DFT results

La₃LiMnO₈Sr (space group Amm2, #38) by r²SCAN+U -> density-of-states mass of conduction electrons 4.2 m_e, 300 K effective density of conduction-band states NC 2.2e+20 per cm³, energy of the next same-spin conduction band above the lowest conduction band 0.76 eV, hole mass 3.0 m_e, effective hole mass for density of states calculations 3.0 m_e, NV (300 K) 1.3e+20 per cm³